Simulation summary

Task: estimate the r2SCAN+rVV10 result for a loss peak (mostly the Si-H stretch of SiH bonded to three Si) in the infrared difference spectrum (after less before, reacting groups only, field normal to the surface, 20 cm-1 line width) of the step Si2H6(g) → SiH3* + SiH3* (at two bonded surface atoms (bare Si and bare Ge)) on (110)-oriented silicon with hydrogen surface termination outside the reaction site (1.3 nm² cell) (remark: not checked against measurements; the product may have lower forms).
Answer: loss of infrared intensity per cell, expressed as that of a single line of equal height 11 km/mol

Task: estimate the r2SCAN+rVV10 result for a surface O atom (bonded to H and 2 Hf; 0.5 Å below the adsorbate-free surface's top heavy atom) beside reacted EtSH (split into C2H5S (on Hf) and H (on O)) on clean a-HfO₂ slab (coverage 0.84 per nm²) (remark: one small patch, and a learned potential made the glass; other products may be lower).
Answer: bonded O–H distance 0.97 Å, minimum bond distance r_min(O–Hf) 2.16 Å and length of the longest oxygen–hafnium bond 2.18 Å

Task: estimate the HSE06 on r2SCAN geometries result for an O atom (bonded to 3 In and 1 Zn; 2.88 Å from the defect) at interstitial H (charge -1; as H on metal; nearest metals In at 1.7 Å, Zn at 2.2 Å, Ga at 3.0 Å, In at 3.1 Å and In at 3.5 Å) in amorphous phase of In-Ga-Zn-O with 10:1:1 cation stoichiometry (remark: such values missed their lab check; a learned potential made the glass; usually not the lowest form at this charge; includes a lasting rearrangement of the glass).
Answer: ¹⁷O quadrupole coupling C_Q (eQV_zz/h) 2.53 MHz

Task: estimate the LC-ωPBE-D3(BJ)/SMD//B3LYP-D4 result for the aqueous cleavage of the Ge-O bond of GeH2(GeH3)-OH (a cluster model of germanium) by HF with H3O⁺ (3 further explicit waters, etchant at 1 mol/L, its parts already together, associative path) (remark: this method missed its lab check; the change with temperature is unreliable; rough, as its top isn't a saddle).
Answer: log10 of the pseudo-first-order Eyring rate constant per bond in s⁻¹ at 80 °C and 1 mol/L preassociated etchant 9.4

Q: What does HSE06 on r2SCAN geometries give for an O atom (bonded to 3 In and 1 Ga; 2.75 Å from the defect) at an O vacancy with one H 3.6 Å away (charge -1; as H on metal; the missing O was bonded to 3 In and 1 Ga; the metals nearest to the vacant site are Ga at 1.3 Å, In at 1.7 Å, In at 2.6 Å, In at 2.6 Å and In at 3.7 Å) in amorphous In-Ga-O with In:Ga = 3:1 (remark: such values missed their lab check; a learned potential made the glass; metals trap two of the electrons, and in HSE06 such forms are almost never as stable as charge +1)?
A: The ¹⁷O quadrupole coupling C_Q (eQV_zz/h) is 3.51 MHz.

Q: What does HISS give for a Si dangling bond (backed by two Si and one Ge) with added F near the interface of nitrided SiO2 on Si0.75Ge0.25(110) strained to Si (1.0 Å into the Si0.75Ge0.25 from interface 2) (remark: one site in one model; the site was built around H, so may be tight; a lower structure may be missing; not checked against measurements)?
A: The E_bind of F (isolated-atom reference, positive = stable against loss of the atom), same charge 0 with and without the atom is 5.71 eV, the binding energy relative to an isolated F atom (positive if bound) with the Fermi level at the valence band maximum of Si₀.₇₅Ge₀.₂₅ is 5.71 eV, the F removal energy referenced to the free atom at E_F = (E_c + E_v)/2 of Si₀.₇₅Ge₀.₂₅ (positive if bound) is 5.71 eV and the binding energy relative to an isolated F atom with the Fermi level at the conduction band minimum of Si₀.₇₅Ge₀.₂₅ (positive = bound) is 5.52 eV.

Q: What does harmonic transition-state theory on RPBE//rev-vdW-DF2 give for the reaction Co(tmeda)Cl2* → Co(CH3N(CH3)CH2CHN(CH3)CH3)Cl2* + H* on Si-terminated CoSi2(111) precovered with 8.1 H per nm² (1.49 nm² cell, tmeda: tetramethylethylenediamine) (remark: the layer has a lower arrangement that the search missed; the barrier may be too low, as DFT didn't follow the whole path; may be too fast, as any rise to the separated fragments isn't counted)?
A: The log10(reaction probability per collision from the gas) at 300 °C, site blocking by the layer ignored is -15.8.

Task: estimate the r²SCAN result for a Ga atom (neighbours O at 1.87, 1.96, 1.97, 1.98 and 2.05 Å; nearest metal In at 3.04 Å; 3.98 Å from the defect) at an O vacancy (charge +2; the missing O was bonded to 4 In; nearest metals In at 2.0 Å, In at 2.3 Å, In at 2.3 Å, In at 2.4 Å and Ga at 3.8 Å) in amorphous phase of In-Ga-Zn-O with 2:3:1 cation stoichiometry (remark: not checked against measurements; a learned potential made the glass; includes a lasting rearrangement of the glass; without the cell's charged background, about 0.2 eV higher per unit of positive charge; with the core hole its sign may differ).
Answer: initial-state Ga 1s core-level binding energy shift relative to the Ga average in the defect-free film 0.43 eV and Ga 1s binding energy shift without final-state effects, relative to the same atom in the absence of the defect 0.44 eV

Task: estimate the PBEsol result for the band of the symmetric C-H stretch of CH3 bonded to C (3 modes per cell) at the reacting site before the step O-SiH2(NHtBu)* + H2O → O-SiH2(OH)* + tBuNH2 (earlier: SiH2(NHtBu)2 binds at O-H and loses NHtBu as tBuNH2) on OH-terminated amorphous InGaZnO₄ (6.9 OH nm⁻²) (1.2 nm² cell) (remark: not checked against measurements; one small patch, and a learned potential made the glass).
Answer: out-of-plane IR intensity per cell 8.4 km/mol

Task: estimate the r²SCAN result for Mo₃Si (trimolybdenum silicide) (space group Pm3̄n, cubic) (Cr3Si-type structure, in shear on (001) along [110], other stresses relaxed).
Answer: minimum Mo–Si distance at maximum stress among atoms that are neighbors in the unstrained crystal 2.53 Å, d_max(Mo–Si) at peak stress over pairs that are neighbors at zero strain 3.11 Å, shortest Mo–Mo bond length at peak stress among bonds present in the unstrained crystal 2.43 Å and longest Mo–Mo bond length at peak stress (bonds as defined in the unstrained crystal) 2.61 Å

Task: estimate the r2SCAN+rVV10 result for Hf(NMe2)4 adsorbed on GaN(0001), with three F for every four top Ga atoms (coverage 0.95 per nm², intact) (remark: partly dissociated, with a bond stretched by over 18%; the slab has an unscreened polarization field; a bond of the surface opens).
Answer: net Bader charge of the adsorbate 0.60 e and adsorption-induced vacuum level shift -1.39 eV

Task: estimate the PBEsol (partly with r2SCAN force constants) + T-matrix and Boltzmann transport result for an Ir substitutional on Ga in GaAs (gallium arsenide) (charge +1, 1 unpaired electron, no free-carrier scattering, 1e20 defects/cm³) (remark: the same calculation in r2SCAN missed its lab check on dopants that give free carriers; the defect's scattering is probably a little low; leaves out scattering by the defect's spin or reorientation; rough, as its electronic state depends on the k-points).
Answer: lattice contribution to thermal conductivity at 300 K including boundary scattering with L_b = 20 nm 4.39 W/(m K), lattice contribution to thermal conductivity at 300 K including boundary scattering with L_b = 100 nm 7.41 W/(m K) and lattice contribution to thermal conductivity at 300 K including boundary scattering with L_b = 1000 nm 10.6 W/(m K)

Task: estimate the optB88-vdW//rev-vdW-DF2 result for the reaction Ni(tmeda)Cl2* → Ni(CH3N(CH2)CH2CH2N(CH3)CH3)Cl2* + H* on Al-terminated Ni2Al3(10-11) (tmeda: tetramethylethylenediamine) (remark: the same calculation in rev-vdW-DF2 missed its lab check; it probably has a faster way to split).
Answer: activation energy (E_a) relative to the adsorbed reactant state 1.40 eV and saddle-point energy with respect to the gaseous reactant -3.63 eV

Q: What does r²SCAN give for ZrN (zirconium nitride) (space group Fm3̄m, cubic) (in biaxial tension in (111), equal strains in the plane, free along its normal)?
A: The Zr-N bond length (most elongated bond) under a biaxial strain of 0% is 2.293 Å, the Zr-N bond length (most elongated bond) under a biaxial strain of 0.8% is 2.300 Å, the Zr-N bond length (most elongated bond) under a biaxial strain of 2% is 2.312 Å, the Zr-N bond length (most elongated bond) under a biaxial strain of 4% is 2.332 Å, the Zr-N bond length (most elongated bond) under a biaxial strain of 6% is 2.354 Å and the Zr-N bond length (most elongated bond) under a biaxial strain of 8% is 2.377 Å.

Task: estimate the PBEsol ΔSCF on r2SCAN+rVV10 geometries result for a Br atom (bonded to Ga; accepting 2 H bonds from O; one of 3 alike) of intact adsorbed GaBr3 on surface-hydroxylated (0001) α-Al₂O₃ (areal density of bridging OH = 15.3 nm⁻²) (coverage 0.73 per nm²) (remark: its lab check passed, but had no case like this).
Answer: Br 3d5/2 BE (vs. E_vac of the adsorbate-free surface, one-point calibration to experiment) 73.96 eV

Q: What does optB88-vdW//rev-vdW-DF2 give for Si₃H₈* dissociating to SiH₃SiH₂SiH₂* + H* on Co/Si-terminated CoSi(100) at 0.6 iPr-dad/nm² (1.56 nm² cell, iPr-dad: 1,4-diisopropyl-1,4-diazabutadiene) (remark: the same calculation in rev-vdW-DF2 missed its lab check on clean surfaces' barriers)?
A: The saddle-point energy with respect to the gaseous reactant is -2.97 eV.

Task: estimate the RPBE result for a single carbon atom on the (100) face of iridium (remark: the same calculation in r2SCAN+rVV10 missed its lab check on barriers).
Answer: adatom migration barrier for hopping in the most favourable direction 0.936 eV

Task: estimate the HSE06 result for N_O near the a-HfO₂/a-SiO₂ interface (0.7 Å into the amorphous HfO2 from interface 1, at a site bonded to 1 Hf + 1 Si) (remark: one site in one model; a metastable level; this method missed its lab check).
Answer: unrelaxed trap level (0 → -1, initial-state geometry) above the valence band top of amorphous HfO₂ 3.18 eV, reorganisation energy released in charge state -1 after vertical charge transition from 0 1.60 eV, unrelaxed trap level (-1 → 0, initial-state geometry) above the valence band top of amorphous HfO₂ 0.12 eV, reorganisation energy released in charge state 0 after vertical charge transition from -1 1.47 eV and configuration-coordinate difference ΔQ between the 0 and -1 charge states 5.0 amu^½ Å

Task: estimate the HSE06 on r2SCAN geometries result for an In atom (bonded to 6 O; 3.91 Å from the defect) at an O vacancy (charge 0; the missing O was bonded to 3 In and 1 Ga; nearest metals In at 1.7 Å, Ga at 1.8 Å, In at 2.2 Å, In at 2.6 Å and Ga at 3.0 Å) in amorphous In-Ga-O with In:Ga = 1:1 (remark: such values missed their lab check, which had only other elements; a learned potential made the glass).
Answer: C_Q (e²qQ/h) of ¹¹⁵In 260 MHz

Q: What does LDA give for a bilayer of BiTeCl (Te-Bi-Cl from the bottom) on BiTeCl (Cl-Bi-Te from the bottom) sliding from AcB CaB to AcB AbC stacking (sites lettered from the bottom, anions in capitals) (remark: not checked against measurements)?
A: The lattice constant (fixed at the monolayer value) is 4.183 Å, the change in the electrostatic potential rise from the vacuum below to the vacuum above is 109.3 mV, the switchable P_2D (half the absolute change in vertical dipole per area) is 0.484 pC/m, the interlayer sliding barrier is 29.79 meV per unit cell, the areal sliding energy barrier is 1.966 meV/Å^2 and the theoretical shear strength for interlayer slip is 422 MPa.

Task: estimate the r2SCAN+rVV10 result for a vacuum-separated ZrO₂ (011) slab containing 8 cation planes and constructed from the non-centrosymmetric orthorhombic structure (space group Pca2_1) (polar axis c, with 1 × (Cl⁻ added on the positive face and H⁺ added on the negative face) per 38 Å² cell) (remark: not checked against measurements; the bare film is only metastable; sensitive to the arrangement of H).
Answer: Δ(E_vac − E_VBM) relative to the bare film (bulk VBM, mean of the two faces) 1.24 eV

Task: estimate the HSE06 ΔSCF on r2SCAN geometries result for an O atom (of a hydroxyl; neighbours Ga at 1.87 Å (which has 5 O), Ga at 1.98 Å (5 O); H at 0.964 Å; 0.96 Å from the defect) at interstitial H (charge +1; as a hydroxyl; nearest metals Ga at 2.5 Å, Ga at 2.5 Å, Ga at 2.8 Å, Ga at 2.8 Å and In at 3.0 Å) in amorphous phase of In-Ga-Zn-O with 1:4:1 cation stoichiometry (remark: a learned potential made the glass; without the cell's charged background, about 0.2 eV higher per unit of positive charge).
Answer: O 1s chemical shift in binding energy, referenced to the average of all O sites in the defect-free film 1.42 eV

Q: What does ωB97X-D3(BJ) give for the association complex formed by HfH₂Cl₂ and BH₃ in the gas phase before they exchange ligands to yield HfH₃Cl and BH₂Cl (singlet)?
A: The MBO of the extra H–B bond between the two reactants is 0.66 and the q_Hirshfeld (first reactant fragment) is 0.13 e.

Q: What does HSE06 on r2SCAN geometries give for a Ga atom (neighbours O at 1.84, 1.86, 1.86 and 1.89 Å; nearest metal Ga at 3.22 Å; 2.24 Å from the defect) at interstitial H (charge +1; as a hydroxyl; nearest metals Ga at 2.2 Å, Ga at 2.4 Å, Ga at 2.5 Å, In at 2.9 Å and Ga at 3.3 Å) in amorphous In-Ga-O with In:Ga = 1:2 (remark: such values missed their lab check; a learned potential made the glass)?
A: The quadrupole interaction constant C_Q of the ⁷¹Ga nucleus is 17.6 MHz and the electric-field-gradient (EFG) asymmetry η is 0.23.

Task: estimate the r²SCAN result for an As vacancy near the interface of pseudomorphic Al₀.₂₅Ga₀.₇₅As on GaAs(001) (5.0 Å into the Al0.25Ga0.75As from interface 1, at a site bonded to 1 Al + 3 Ga) (remark: one site in one model; a metastable level in HSE06; the defect moves or rebonds away from this site; includes a wider rearrangement of the stack; not converged with the cell's size; the same calculation in HSE06 missed its lab check).
Answer: Fermi level position above the GaAs VBM where the stable charge state changes between -2 and -3 0.65 eV

Q: What does r2SCAN+rVV10 give for the band of the antisymmetric C-H stretch of CH3 bonded to Al (6 modes per cell) at the reacting site after the step O-SiMe3* + [AlMe2(OiPr)]2 → O-Al2Me3(OiPr)2* + SiMe4 (earlier: SiMe3(NMe2) binds at O-H and loses NMe2 as HNMe2) on α-cristobalite SiO2(101) with 4.9 single silanols per nm² (1.6 nm² cell) (remark: the product may have lower forms)?
A: The mean internuclear distance r of the bonds taking part in the stretch is 1.097 Å and the Cartesian harmonic force constant k coupling the two atoms along their bond is 29.6 eV/Å².

Task: estimate the LAK on r2SCAN geometries result for an In atom (with a share of the trapped electrons; neighbours O at 2.23, 2.23 and 2.33 Å; nearest metal Zn at 2.84 Å; 2.91 Å from the defect) at interstitial H (charge -1; as a hydroxyl; nearest metals Ga at 2.3 Å, Ga at 2.4 Å, In at 2.8 Å, In at 2.8 Å and Zn at 2.9 Å) in amorphous phase of In-Ga-Zn-O with 1:1:2 cation stoichiometry (remark: such values missed their lab check, which had only other elements; a learned potential made the glass; it may ionize in a larger cell; metals trap two of the electrons, and in HSE06 such forms are almost never as stable as charge +1; includes a lasting rearrangement of the glass; the sign means little, as η is near 1).
Answer: C_Q (e²qQ/h) of ¹¹⁵In -208 MHz and electric-field-gradient (EFG) asymmetry η 0.91

Task: estimate the G0W0@ωB97X-D3(BJ)//ωB97X-D3(BJ) result for gaseous Zn(iPr) (name: isopropylzinc) (remark: not checked against measurements).
Answer: ionisation energy of occupied level 13, counted from the highest, degenerate levels grouped 19.0 eV, ionisation energy of occupied level 14, counted from the highest, degenerate levels grouped 22.3 eV and ionisation energy of occupied level 15, counted from the highest, degenerate levels grouped 24.6 eV

Q: What does r2SCAN+rVV10//rev-vdW-DF2 give for O₂* dissociation to 2 O* on CO/Ru(0001) at a coverage of 5.9 CO/nm² (1.02 nm² cell) (remark: the same calculation in rev-vdW-DF2 missed its lab check on clean surfaces' barriers; any barrier to entering the layer is left out; no saddle, as the path falls straight to the products)?
A: The highest energy on the proposed pathway, relative to the vapor-phase reactant is -2.16 eV.

Task: estimate the DD-PBE0 on HSE06 geometries result for the complex formed by a Ti substitutional on Ga and a Zn substitutional on Ga in monoclinic gallium oxide (charge +1, spin 1/2, on the Ga site with 4 O at a mean 1.84 Å and the Ga site with 6 O at a mean 2.00 Å, about C1 symmetry, nucleus: Ga with 4 O at 1.83 to 1.87 Å, 3.29 Å from the atom with the most spin) (remark: the isotropic part lacks core polarization).
Answer: Fermi contact term for ⁶⁹Ga -25.7 MHz and dipolar hyperfine coupling T(⁶⁹Ga) (A∥ = A_iso + 2T) 0.47 MHz

Task: estimate the rev-vdW-DF2 result for BH₂(ads) on Rh(211) at a preadsorbed hfac coverage of 1.7 nm⁻² (1.78 nm² cell, hfac: hexafluoroacetylacetonate) (remark: this method missed its lab check on clean surfaces; the layer has a lower arrangement that the search missed; the search may have missed a lower arrangement of the layer).
Answer: formation energy relative to BH₃(g) and H₂(g) -2.49 eV

Task: estimate the HSE06 result for the complex formed by an O substitutional and an O substitutional in diamond (carbon) (charge +1, spin 1/2, about Cs symmetry, nucleus: C with 4 C at 1.54 to 1.55 Å, 2.51 Å from the atom with the most spin, mean of 2 alike).
Answer: isotropic ¹³C hyperfine coupling constant 13.7 MHz, b(¹³C) (where A∥ = a + 2b) 1.41 MHz, ∫(ρ↑ − ρ↓) dV over the atom's Voronoi cell 0.010 electrons, N_s↑ − N_s↓ in the atom's PAW sphere 0.002 electrons and net p-electron spin within the atom's projector augmented-wave sphere 0.006 electrons